First-principles data

| crystal | space group | case | theory | remark | mean atomic volume [A^3/atom] |
|---|---|---|---|---|---|
| ordered Sn₀.₂₅Ge₀.₆₂₅Si₀.₁₂₅ | R3m | - | HSE03 | - | 25.6 |
| AlGaN2 | P-4m2 | - | DFT (PBEsol) | - | 10.9 |
| RbKAgAs | P2₁/m | - | r2SCAN+rVV10 | - | 30.5 |
| AlInS2Se | Cc | - | DFT (PBEsol) | - | 27.0 |
| InSnI₂Br | Cm | - | DFT (LDA) | doubtful: it relaxed to a cell whose proportions differ from the given one's by over 8% | 35.4 |
| In₂AlAs₂Sb | Cm | - | DFT (PBEsol) | doubtful: it relaxed to a cell whose proportions differ from the given one's by over 8% | 28.2 |
| ordered Ga₀.₆₂₅Al₀.₃₇₅Te₀.₁₂₅Se₀.₈₇₅ | P3m1 | -0.75% equibiaxial strain in (0001) | PET-OMat-S+D3(BJ) (machine-learned potential) | - | 24.9 |
| Mg₂GaSi | C2 | - | PET-OMat-S (machine-learned potential) | - | 19.5 |
| ordered Al₀.₅Ga₀.₅Sb₀.₂₅As₀.₇₅ | Pmm2 | -0.75% equibiaxial strain in (001) | MACE-MPA-0+D3(BJ) (machine-learned potential) | - | 24.0 |
| ordered Mg₀.₈Zn₀.₂S₀.₄Te₀.₆ | Imm2 | - | BEEF-vdW | - | 28.8 |
| IrIn6 | P4/mmm | -2% biaxial strain in the (001) plane | DFT (r2SCAN) | - | 23.7 |
| Hf₃Zr₃C | P1 | - | DFT (r2SCAN) | - | 20.7 |